Crystal & Symmetry & System & experimental value & Functional & Result \\
\hline
ε-Ti2N & P42/mnm & - & - & r2SCAN & density of states within about 0.2 eV of the Fermi level 0.444 states/eV per atom \\
AlB2-type NbB$_{2}$ & No. 191 & +0.5% strain applied along the [0001] axis & - & PBEsol & density of states within about 0.2 eV of the Fermi level 0.336 states/eV per atom; mean Fermi velocity 8.277 10⁵ m/s; Drude plasma energy (mean over directions) 8.525 eV; Drude plasma energy (in the basal plane) 8.487 eV; Drude plasma energy (along c) 8.600 eV; resistivity times mean free path, ρλ (mean over directions) 6.027 10⁻¹⁶ Ω m² \\
Ba$_{2}$N & No. 166 & sheared by +2.25% between the [11$\bar{2}$0] and [0001] axes & - & revPBE & density of states within about 0.2 eV of the Fermi level 0.513 states/eV per atom; mean Fermi velocity 3.216 10⁵ m/s; energy relative to the unstrained cell 0.198 meV/atom; shear stress 0.089 GPa \\
Pt & Fm-3m & - & plasma energy 5.15 eV (fcc, optical) & PBEsol & density of states within about 0.2 eV of the Fermi level 1.784 states/eV per atom; mean Fermi velocity 4.312 10⁵ m/s; Drude plasma energy (mean over directions) 8.895 eV; resistivity times mean free path, ρλ (mean over directions) 3.449 10⁻¹⁶ Ω m² \\
B$_{3}$N$_{2}$Sb & No. 119 & - & - & PBEsol & density of states within about 0.2 eV of the Fermi level 0.211 states/eV per atom \\
Hf$_{2}$Ge & No. 140 & - & - & LDA & density of states within about 0.2 eV of the Fermi level 0.402 states/eV per atom \\
TiMoC & I-4m2 & on the lattice of VMoC & - & r2SCAN & density of states within about 0.2 eV of the Fermi level 0.509 states/eV per atom; Drude plasma energy (mean over directions) 3.268 eV; Drude plasma energy (in the basal plane) 3.472 eV; Drude plasma energy (along c) 2.817 eV; resistivity times mean free path, ρλ (mean over directions) 15.54 10⁻¹⁶ Ω m²; resistivity times mean free path, ρλ (in the basal plane) 14.89 10⁻¹⁶ Ω m² \\
γ-TiAl & P4/mmm & - & - & r2SCAN & density of states within about 0.2 eV of the Fermi level 0.781 states/eV per atom; mean Fermi velocity 4.149 10⁵ m/s; Drude plasma energy (mean over directions) 4.989 eV; Drude plasma energy (in the basal plane) 5.176 eV; Drude plasma energy (along c) 4.593 eV; resistivity times mean free path, ρλ (mean over directions) 9.144 10⁻¹⁶ Ω m² \\
WAlCN & No. 156 & - & - & r2SCAN & density of states within about 0.2 eV of the Fermi level 0.228 states/eV per atom; mean Fermi velocity 4.105 10⁵ m/s \\
HfC & No. 225 & in the TaC lattice & - & PBEsol & density of states within about 0.2 eV of the Fermi level 0.137 states/eV per atom; Drude plasma energy (mean over directions) 3.601 eV; resistivity times mean free path, ρλ (mean over directions) 27.18 10⁻¹⁶ Ω m² \\
NbZrN & No. 156 & in the ZrWN lattice & - & r2SCAN & density of states within about 0.2 eV of the Fermi level 0.259 states/eV per atom; mean Fermi velocity 4.227 10⁵ m/s; Drude plasma energy (mean over directions) 3.288 eV; Drude plasma energy (in the basal plane) 3.088 eV; Drude plasma energy (along c) 3.655 eV; resistivity times mean free path, ρλ (mean over directions) 24.02 10⁻¹⁶ Ω m² \\
perovskite-type Sc$_{3}$BIn & - & - & - & PBEsol & density of states within about 0.2 eV of the Fermi level 1.092 states/eV per atom; shear modulus (Hill average) 57.07 GPa; Young's modulus (Hill average) 139.1 GPa; elastic constant C11 168.3 GPa; elastic constant C12 39.61 GPa; elastic constant C44 52.69 GPa \\